First-principles data

r²SCAN+rVV10 predicts that hexagonal YSi$_2$ in P6/mmm has a ΔE$_f$ of -0.6 eV per atom.
GGA-PBEsol predicts that Nb2CoOsSn2 in I-42d has a ΔE$_f$ of -0.2 eV per atom.
r²SCAN+rVV10 predicts that V2Mo2O11 in P1 has a ΔE$_f$ of -2.3 eV per atom.
r2SCAN meta-GGA predicts that triclinic ordered Hf$_{0.75}$Zr$_{0.25}$O$_2$ in P1 has a ΔE$_f$ of -3.8 eV per atom.
r²SCAN+rVV10 gives orthorhombic Ca$_2$Pr$_6$O$_7$Br$_8$ in Pmm2 (treated as non-magnetic) a ΔE$_f$ of -3.0 eV per atom.
r²SCAN+rVV10 gives trigonal Sc$_8$GeTe$_{12}$ in P$\bar{3}$m1 a ΔE$_f$ of -1.2 eV per atom.
r2SCAN meta-GGA gives cubic Ti$_2$WZn in Fm$\bar{3}$m a ΔE$_f$ of -0.1 eV per atom.
GGA-PBEsol predicts that tetragonal Li$_2$HfGe$_2$ in I4/mmm has a ΔE$_f$ of -0.4 eV per atom.
r2SCAN meta-GGA predicts that KTa7V2C9 in P4/mmm has a ΔE$_f$ of -0.5 eV per atom.
r²SCANh gives triclinic W$_7$Sb$_{16}$O$_{48}$Te in P1 a ΔE$_f$ of -1.7 eV per atom.
optB86b-vdW gives CsLiAl4Sb2Te4 in C2 a ΔE$_f$ of -0.5 eV per atom.
HSE06 hybrid DFT gives tetragonal B$_2$AsP in P$\bar{4}$m2 a ΔE$_f$ of -0.3 eV per atom.